crystal & symmetry & functional & computed bandgap energy [eV] \\
\hline
Sr$_{2}$BN$_{2}$H & R$\bar{3}$m, No. 166 & HSE06 & 4.0 \\
TiZrS$_{4}$ & P$\bar{1}$, No. 2 & B3PW91 & 1.5 \\